Computed values

1. hexagonal Mg-La-Cu compound Mg4LaCu [P-62m, no. 189], silver substituting for magnesium (Ag_{Mg}) (next to 2 Cu, 2 La and 8 Mg), 1 out of 24: GGA-PBEsol density of states N(E) averaged over approximately EF ± 0.4 eV 0.660 states/eV per atom